Calculated properties

## Sc₂AlGaO₆ (Cm, No. 8)
SevenNet-l3i5 (machine-learned potential) results
volume: 11.3 Å³/atom

## GaBSb₂(112̄0) surface (R3m, No. 160), 6.0 Å film
r2SCAN meta-GGA results
electron affinity: 4.08 eV

## Sc₃InN₄ (P4/mmm, No. 123), zinc atom occupying an indium lattice site, 1 in 4
DFT (PBE) results
remark: doubtful
net spin moment of the cell: 0.261 μB
largest spin moment on one atom: 0.049 μB

## SiGeCO₆ (P2, No. 3)
MACE-MPA-0+D3(BJ) (machine-learned potential) results
volume: 12.3 Å³/atom

## wurtzite InSb (P63mc), (11-20) surface, 4.7 Å film
DFT-LDA results
remark: doubtful: it includes the strain energy of another functional's geometry
surface energy: 0.44 J/m2

## Pb5Se4Te (C2/m), (110) surface, 8.2 Å film
HSE06 hybrid DFT results
electron affinity: 3.50 eV

## Cr4SO3Br4, sheet
rev-vdW-DF2 results
magnetic moment: 1.00 μB/atom

## MgZnO₂ (P4/mmm, No. 123)
MACE-MPA-0+D3(BJ) (machine-learned potential) results
highest zone-centre vibration of the computed cell: 481.3 cm⁻¹
energy of mixing from MgO and ZnO in the Fm-3m structure: -6.519 meV/atom

## InGaAl₂N₄ (P4mm, No. 99)
SevenNet-l3i5 (machine-learned potential) results
volume: 10.7 Å³/atom

## hexagonal BaI₂, selenium atom occupying an iodine lattice site (4-fold site), 5.56% Se
HSE06+D3(BJ) results
computed widest gap near the Fermi level: 1.939 eV
computed gap between filled and empty levels: 1.832 eV
net spin moment of the cell: 1 μB
largest spin moment on one atom: 0.434 μB

## TiCoSi (P31m, No. 157), gallium atom occupying a silicon lattice site (next to 3 Co and 6 Ti), 1 in 9
r2SCAN meta-GGA results
substitution energy: 1.15 eV

## SnGeO₄(010) surface (P2₁/c, No. 14), 9.4 Å film
r2SCAN meta-GGA results
ionization potential: 8.44 eV

## YInAl10N12 (P-1)
DFT (PBE) results
formation energy: -0.98 eV/atom

## Mg₂Zn₃CdO₆ (Cm, No. 8)
SevenNet-l3i5 (machine-learned potential) results
volume: 13.1 Å³/atom

## WMo₅ (P2/m, No. 10), tantalum atom occupying a tungsten lattice site, 16.7% Ta
DFT (PBEsol) results
lattice constant a: 2.720 Å
lattice constant b: 4.434 Å
lattice constant c: 7.682 Å
mean distance from the doped site to its 8 nearest neighbours: 2.737 Å
change in volume per atom: 0.271 %

## HgCd2S2Se (P3m1)
HSEsol results
computed smallest direct gap: 0.843 eV

## GaAl₅SbAs₅ (Pm, No. 6)
DFT (PBE) results
remark: doubtful: it includes the strain energy of another functional's geometry
formation energy: -0.41 eV/atom

## HfTi₃N₄(010) surface (C2/m, No. 12), 7.7 Å film
PW91 results
density of states within about 0.2 eV of the Fermi level: 0.568 states/eV per atom

## YAlO3 (R-3c), (11-20) surface, 5.3 Å film
BLYP results
ionization potential: 5.92 eV

## NbW₂S₆ (Cm, No. 8), isolated sheet, 2 layers
DFT-LDA results
work function: 6.04 eV

## Th₃Co₃Sn₂Pb (Amm2, No. 38)
AM05 results
density of states within about 0.4 eV of the Fermi level: 0.546 states/eV per atom

## LiGa (Fd-3m), neutral Ga-on-Li antisite, 32-atom cell
DFT (PBEsol) results
density of states within about 0.4 eV of the Fermi level: 0.206 states/eV per atom

## FeGa₂S₄, antimony atom occupying an iron lattice site in a sheet, 1 in 4
DFT (PBEsol) results
substitution energy: 0.68 eV

## CaMgSi (Pnma, No. 62), neutral vacancy on the magnesium sublattice, 24-atom cell, from the pure elements
PBE+D3 results
remark: doubtful: it includes the strain energy of another functional's geometry
formation energy: 2.03 eV